Computed values

Task: estimate the GGA-PBEsol result for Ba1 P1 (space group C2/m).
Answer: unit-cell parameter a 10.98 Å, b-axis length 4.410 Å, lattice constant c 4.905 Å, calculated density 4.753 g cm⁻³, mean NN distance 2.693 Å and lattice angle β of the conventional cell 98.14 deg

Task: estimate the r²SCAN result for Pb7 S2 Se1 Te4 (space group R3m).
Answer: calculated density 7.907 g cm⁻³, mean NN distance 3.123 Å, unit-cell parameter a 4.471 Å and mean distance between the Pb site and its first-shell neighbors 3.152 Å

Q: What does GGA-PBEsol give for As1 Ca2 K2 P1 (space group P4mm)?
A: The calculated minimum direct band gap is 1.657 eV.

Task: estimate the r²SCAN+D3(BJ)-ATM result for Be1 Li1 O4 V1 (space group I-4) (+2.25% biaxial strain in the (100) plane).
Answer: calculated VBM–CBM gap 3.97 eV